DFT results

When the etch step (*Si)SiCl3 + HCl(g) → *SiH + SiCl4(g) (HCl breaking the last Si-Si back bond; once the site has reacted with 2 HCl) on silicon (100)-(2×1) with a single chlorine on each dimer atom (in-plane supercell area: 1.18 nm2) is calculated with ωB97M-V//r2SCAN+rVV10 (remark: r2SCAN+rVV10 missed its lab check on barriers; a higher saddle may lie on the way; a lower path may exist; includes the strain of a crowded layer; other bonds change too), the activation barrier (from the adsorbed state) is 1.95 eV, the transition-state energy (relative to the separated reactants) is 1.78 eV, the reverse barrier (from the adsorbed products) is 3.64 eV and the overall barrier (largest rise from any state to a later one, desorption included) is 1.95 eV.
When the reaction O-H* + AlMe2(OiPr) → O-AlMe(OiPr)* + CH4 (AlMe2(OiPr) = isopropoxodimethylaluminium) on amorphous SiO2 with 4.1 OH per nm² (1.45 nm² cell) is calculated with HSE06-D3(BJ)//r2SCAN+rVV10 (remark: r2SCAN+rVV10 missed its lab check on barriers; one patch of a glass that a learned potential made; the adsorbed and transition states count from slightly different forms of the surface; the slab has a lower form), the activation barrier (from the adsorbed state) is 0.70 eV.